First-principles data

With r2SCAN meta-GGA, we obtain for Cl substituting for Al at the coincidence interface of RuAl(110) with N-terminated TiN(111) (substituting on the most compressed Al site, one solute atom per 1.64 nm², matched at 13:21 surface cells, rotated by 11.3°, TiN strained by 1.7% and -1.2%) (remark: not checked against measurements; an idealized interface, with no sites tried inside the TiN) an energy of the segregated solute minus that of the solute on a substitutional site in bulk RuAl of -1.17 eV. Calculations on Zn substituting for Al at the Σ5 (310)[001] symmetric tilt grain boundary in CsCl-type RuAl (substituting on the most compressed Al site, one solute atom per 0.84 nm²) with r2SCAN meta-GGA (remark: not checked against measurements) yield an energy of the segregated solute minus that of the solute on a substitutional site in bulk RuAl of -0.15 eV. With r2SCAN meta-GGA, we obtain for Cl-for-Al substitution at the CSL interface of RuAl(110) and 3C-SiC(111) (Si-terminated) (substituting on the most compressed Al site, one solute atom per 1.64 nm², matched at 13:20 surface cells, rotated by 16.1°, SiC strained by 0.8% and -1.3%) (remark: not checked against measurements; an idealized interface, with no sites tried inside the SiC; the host has moments that may be an artifact) an energy of the segregated solute minus that of the solute on a substitutional site in bulk RuAl of -0.20 eV. Calculations on S substituting for Al at the metastable form of the coincidence interface of RuAl(110) with O-terminated α-quartz SiO2(0001) (substituting for Al 2.7 Å from the interface plane, one solute atom per 1.26 nm², matched at 10:6 surface cells, rotated by 0°, SiO2 strained by 1.1% and -1%) with r2SCAN meta-GGA (remark: not checked against measurements; an idealized interface, with no sites tried inside the SiO2; the partner has distorted; the clean interface may be only metastable; may not be fully relaxed; the host has moments that may be an artifact; the interface was relaxed in a higher electronic state) yield an energy of the segregated solute minus that of the solute on a substitutional site in bulk RuAl of -0.59 eV.